1. amorphous InGaZnO4 (cooled at 3 K/ps), In atom (with a share of the trapped electrons; neighbours O at 2.10, 2.10, 2.14, 2.29 and 2.32 Å; nearest metal Ga at 2.99 Å; 2.0 Å from the defect) at an O vacancy (charge 0; the missing O was bonded to 3 In and 1 Zn; nearest metals In at 1.4 Å, In at 2.0 Å, In at 2.7 Å, Zn at 2.7 Å and Ga at 3.1 Å): r2SCAN meta-GGA (remark: such values missed their lab check, which had only other elements; a learned potential made the glass; it may ionize in a larger cell) quadrupole coupling C_Q of ¹¹⁵In 68 MHz, field-gradient asymmetry η 0.66